Simulation summary

Formula & Space group & System & Theory & Surface formation energy [J/m^2] \\
\hline
K1 Pt2 Sn1(0001) slab & P6$_{3}$/mmc, #194 & same facet, different termination & DFT (r2SCAN) & 0.54 \\